Calculated properties

Within HSE06, a substitutional aluminum impurity at the lanthanum site next to a substitutional nitrogen impurity at the oxygen site in hexagonal La2O3 (in its lowest form at each charge) (remark: not checked against measurements) is found to have a relaxation volume in charge state -1 with the Fermi level at the valence band maximum of -0.6 Å3, a relaxation volume in charge state -1 with the Fermi level at the conduction band minimum of -1.5 Å3, a strain derivative of the defect formation energy, dE_f/dε, for biaxial tension in the (001) plane, q = -1, E_F at the VBM of 144 meV/%, a strain derivative of the defect formation energy for uniaxial stress along [100] (tensile strain positive), charge state -1, E_F at the VBM, minimum over defect orientations of 20 meV/% and a formation energy change per unit tensile strain under [100] uniaxial stress, highest value over orientations, q = -1, E_F at the valence band maximum of 27 meV/%. An ordered monolayer of the aminosilane C15H35NSi (O-H* + R-SiMe2(NMe2) → O-SiMe2R* + HNMe2, R = undecyl) on 4H-SiC(0001), with one OH on each top Si atom (3.05 molecules per nm², 1 per cell) was studied in r2SCAN+rVV10 on rev-vdW-DF2 geometries (remark: not checked against measurements; on the hexagonally stacked one of this polytype's two terraces; the reference surface relaxed to a lower form), where its ΔE_rxn per molecule (vs uncoated surface + gas, negative if favourable) equals -0.87 eV. Within r2SCAN-D4/SMD//B3LYP-D4, NH3-assisted hydrolysis of the Si–O bond of Si(OH)2–O in the cyclic cluster Si(OH)2O(SiH2O)3 modelling SiO2, in aqueous solution (3 further explicit waters, etchant at 1 mol/L, associative path) (remark: this method missed its lab check; the change with temperature is unreliable) is found to have a log10 k (Eyring, per bond, k in s⁻¹, 80 °C, 1 M etchant) of 3.0. Within HSE06 on r2SCAN geometries, a Zn atom (bonded to 4 O at 1.93 to 2.05 Å) in amorphous In-Ga-Zn oxide (In:Ga:Zn = 1:3:6) (defect-free, quenched sample 5) (remark: such values missed their lab check; a learned potential made the glass) is found to have a ⁶⁷Zn C_Q of -16.8 MHz. The ligand transfer F* + HI → I* + HF, which hands I to a top La atom (originally bonded to 9 F) on (0001) surface of LaF3 (1.33 nm² cell) was studied in transition-state theory on ωB97M-V//r2SCAN+rVV10 (remark: r2SCAN+rVV10 missed its lab check on barriers; a higher saddle may lie on the way; a lower path may exist; other bonds change too; the products lie above the transition state; the saddle may be that of another motion), where its log10 of the pseudo-first-order rate constant in s⁻¹ per free site, from the gas at 1 Torr and 150 °C equals 4.5, its log10 of the pseudo-first-order rate constant in s⁻¹ per free site, from the gas at 1 Torr and 250 °C equals 4.0, its log10 of the pseudo-first-order rate constant in s⁻¹ per free site, from the gas at 1 Torr and 350 °C equals 3.7, its log10 of the kinetic constant in s⁻¹ for the adsorbed molecule passing over the barrier at 150 °C equals 11.9, its log10 of the kinetic constant in s⁻¹ for the adsorbed molecule passing over the barrier at 250 °C equals 11.9 and its log10 of the kinetic constant in s⁻¹ for the adsorbed molecule passing over the barrier at 350 °C equals 12.0. Within r2SCAN on HSE06 geometries, a substitutional cadmium atom in Ge (at the measured lattice, charge -1, spin 1/2, about Cs symmetry, nucleus: Ge with 3 Ge at 2.42 to 2.43 Å and 1 Cd at 2.51 Å, 4.15 Å from the atom with the most spin) (remark: probably depends on the cell's size; sensitive to the k-mesh; rough, as it's sensitive to the k-mesh; the isotropic part lacks core polarization) is found to have an isotropic component of the germanium-73 hyperfine tensor of 2.29 MHz and a ⁷³Ge axial hyperfine parameter b (defined by A∥ = a + 2b) of -0.28 MHz. zinc blende ZnS with Mg on 50% of the cation sites (stress-free, one quasi-random Zn24Mg24S48 cell) was studied in PBEsol (remark: not checked against measurements), where its a equals 5.503 Å. Within HSE06 on r2SCAN geometries, a Zn atom (bonded to 4 O; 3.62 Å from the defect) at interstitial H (charge -1; as a hydroxyl; nearest metals Ga at 2.4 Å, Zn at 2.4 Å, Zn at 2.5 Å, Zn at 2.6 Å and Zn at 2.7 Å) in amorphous Ga-Zn mixed oxide with a molar Ga-to-Zn ratio of 1:2 (remark: such values missed their lab check; a learned potential made the glass; metals trap two of the electrons, and in HSE06 such forms are almost never as stable as charge +1; the sign means little, as η is near 1) is found to have a ⁶⁷Zn C_Q of -13.0 MHz. Within r2SCAN, an In atom (bonded to 5 O at 2.09 to 2.16 Å) in amorphous In-Ga mixed oxide with a molar In-to-Ga ratio of 1:1 (defect-free, quenched sample 8) (remark: such values missed their lab check, which had only other elements; a learned potential made the glass) is found to have a ¹¹⁵In nuclear quadrupole coupling constant (C_Q) of 149 MHz and an asymmetry parameter of the nuclear quadrupole interaction of 0.39. A substitutional indium atom next to a substitutional indium atom in Si (net spin 0 μB at charge 0 and 1 μB at charge -1) was studied in DD-r2SCAN, where its ΔQ (0/-1) equals 2.03 amu^½ Å and its maximum atomic displacement between charge states 0 and -1 equals 0.12 Å. An In atom (with a share of the trapped electrons; neighbours O at 2.10, 2.20, 2.25 and 2.63 Å; nearest metal In at 2.83 Å; 4.36 Å from the defect) at interstitial H (charge -1; as a hydroxyl; nearest metals Zn at 2.5 Å, Zn at 2.6 Å, In at 2.8 Å, Ga at 2.9 Å and Zn at 3.1 Å) in InGaZnO4 (amorphous, low density, 5.24 g/cm³) was studied in HSE06 ΔSCF on r2SCAN geometries (remark: not checked against measurements; a learned potential made the glass; the structure isn't a minimum in HSE06; metals trap two of the electrons, and in HSE06 such forms are almost never as stable as charge +1; without the cell's charged background, about 0.2 eV higher per unit of positive charge), where its In 3d binding energy relative to the average for indium in the defect-free film equals -0.03 eV. The ligand transfer F* + TiCl4 → Cl* + TiFCl3, which hands Cl to a top Sc atom (originally bonded to 6 F) on hexacoordinate site on the (100) face of ScF3 (1.62 nm² cell) was studied in r2SCAN+rVV10 (remark: not checked against measurements), where its reactant adsorption energy before reaction (negative means binding) equals -1.74 eV, its reaction energy from the separated reactants to the separated products equals -0.17 eV, its reaction energy before product desorption, relative to the separated reactants equals -0.95 eV and its E_des of the gaseous product equals 0.78 eV.